{"formula": "Hg2FeWO6", "sg": "P1", "xc": "a learned potential", "energy of the lowest competing structure from a structure search relative to this crystal (both relaxed with an MLIP only) [meV per atom]": 29}